We ran optB86b-vdW on a 5-layer stack of WSe2 in AbA BcB AbA BaB CbC stacking (registry given bottom first, anions in caps) (remark: not checked against measurements) and found that its E_v vs. top-surface vacuum level is -4.985 eV and its E_CBM − E_vac (top side) is -3.918 eV.